Computed values

## tetragonal ScTiPd2 (No. 123)
PBEsol results
energy of formation: -0.67 eV/atom

## rhombohedral In3GaS4 (No. 160), in the In3GaSe4 lattice
MACE-MPA-0+D3(BJ) (machine-learned potential) results
remark: without LO-TO splitting
top optical phonon: 280 cm-1